Computed values

| compound | space group | functional | remark | formation enthalpy [eV/atom] |
|---|---|---|---|---|
| TiSnPt<sub>2</sub>Se<sub>8</sub> | #10 | hybrid DFT (HSE06) | doubtful: it includes the strain energy of another functional's geometry | -0.6 |